| Crystal | Space group | System | Functional | Result |
|---|---|---|---|---|
| YMnRuGe$_{2}$ | F222 | - | PBEsol | density of states within about 0.4 eV of the Fermi energy 0.462 states/eV per atom; spin polarisation in the vicinity of the Fermi level -5.49 %; largest local magnetic moment (spin contribution) 2.697 μB |
| Al$_{2}$SiSe | I$\bar{4}$2d | using the Al$_{2}$SiTe cell parameters | PBEsol | computed minimum vertical band gap 1.229 eV |
| CaPt$_{3}$Ga$_{4}$ | P4/mmm | using the SrPt$_{3}$Ga$_{4}$ cell parameters | N12 | density of states within about 0.2 eV of the Fermi energy 0.425 states/eV per atom |
| pyrochlore Lu$_{2}$Hf$_{2}$O$_{7}$ | - | - | r2SCAN+D3(BJ) | mean atomic volume 12.6 Å³ per atom |